Computed values

When orthorhombic ordered Ga0.5Al0.5P0.5Sb0.5 (Pmm2) is calculated with GGA-PBE, the volume is 25.2 Å³ per atom.
We ran vdW-DF-cx on hexagonal SSeV (P-6m2) (antiferromagnetic order between adjacent (0001) planes) and found that its net magnetic moment is 0.02 μB per atom.
We ran HSE06@PBE on orthorhombic GaHgInSe4 (Aem2) (under 2 GPa pressure) and found that its computed smallest direct gap is 1.145 eV.
We ran SevenNet-l3i5 (machine-learned potential) on rhombohedral C3Fe17Sc2 (R-3m) (uniaxial [0001] strain of -1.2%) and found that its volume is 11.4 Å³ per atom.
When C15 NaPt2 (Fd-3m) is calculated with PET-OMAD-S (machine-learned potential), the shear modulus (Hill average) is 74.28 GPa, the Young's modulus (Hill average) is 188.9 GPa, the elastic constant C11 is 214.3 GPa, the elastic constant C12 is 99.33 GPa, the elastic constant C44 is 88.18 GPa and the Poisson's ratio (Hill average) is 0.271.
We ran r²SCAN on NiAs-type titanium arsenide (+1.6% isotropic strain within the (0001) plane) and found that its density of states within about 0.2 eV of the Fermi level is 0.740 states/eV per atom, its mean Fermi velocity is 3.093 10⁵ m/s, its energy relative to the unstrained cell is 4.292 meV/atom and its mean in-plane stress, positive in tension is 2.416 GPa.
We ran GGA-PBE on Cu3Au-type HfIr3 and found that its elastic constant C44 is 207.8 GPa, its Poisson's ratio (Hill average) is 0.266, its longitudinal speed of sound in a polycrystal is 4.929 km/s, its transverse speed of sound in a polycrystal is 2.781 km/s and its elastic Debye temperature is 368.9 K.
We ran GGA-PBEsol on orthorhombic ordered Ga0.75Al0.25Sb (Pmm2) (+1.5% strain along the [010] axis, no transverse cell relaxation) (remark: doubtful: the gap is so narrow that the bands may be inverted) and found that its mean electron effective mass is 0.02 electron masses.
When WO3 (P21/c) is measured, the band gap is 2.6 eV (n-type). When tetragonal tungstic oxide (P4/nmm) is calculated with WC, the computed band gap is 0.56 eV.
When β-zinc metaphosphate (uniaxial [100] strain of +2%) is calculated with GGA-PBEsol, the mean electron effective mass is 0.52 electron masses.
We ran r²SCAN on monoclinic ordered Mg0.375Cd0.125Zn0.5O (Pm) (+2.4% isotropic strain within the (001) plane) and found that its volume is 12.6 Å³ per atom.
When tetragonal ordered In0.5Al0.5N (P-4m2) is calculated with LDA, the mean electron effective mass is 0.16 electron masses.